Simulation summary

1. C15H13ClN4O (P-1): DFT-HSE06 calculated Eg (direct) 4.28 eV, calculated band gap with SOC 4.24 eV
2. C24H27NO6 (P1): DFT-HSE06 calculated Eg (direct) 3.61 eV, calculated band gap with SOC 3.61 eV
3. BiTlK2I6 (R3): r2SCAN+rVV10 calculated Eg (direct) 2.17 eV, calculated band gap with SOC 1.09 eV
4. Bi2TeI (R-3m): DFT-HSE06 calculated Eg (direct) 0.27 eV, calculated band gap with SOC 0.00 eV
5. BaGaNpO6 (P312): DFT-HSE06 calculated Eg (direct) 2.96 eV, calculated band gap with SOC 2.62 eV, calculated lowest direct energy gap with spin–orbit effects 2.67 eV
6. Pb2K2Ge2O7 (P-3): DFT-HSE06 calculated Eg (direct) 4.38 eV, calculated band gap with SOC 4.05 eV, calculated lowest direct energy gap with spin–orbit effects 4.32 eV
7. U2H2I3Br (P3m1): DFT-HSE06 calculated Eg (direct) 1.96 eV
8. Tl2Ba2PbCu2O8 (I4/mmm): DFT-HSE06 calculated Eg (direct) 1.43 eV, calculated band gap with SOC 1.16 eV
9. GaInCa2S5 (Cmc2_1): DFT-HSE06 calculated Eg (direct) 2.97 eV, calculated band gap with SOC 2.87 eV
10. Sn2BaP2 (R-3m): DFT-HSE06 calculated Eg (direct) 0.19 eV, calculated band gap with SOC 0.15 eV, calculated lowest direct energy gap with spin–orbit effects 0.15 eV
11. KBrF6 (R-3m): DFT-HSE06 calculated Eg (direct) 5.04 eV, calculated band gap with SOC 4.79 eV, calculated lowest direct energy gap with spin–orbit effects 4.81 eV
12. Cs2LiCmI6 (Fm-3m): DFT-HSE06 calculated Eg (direct) 3.98 eV, calculated band gap with SOC 3.59 eV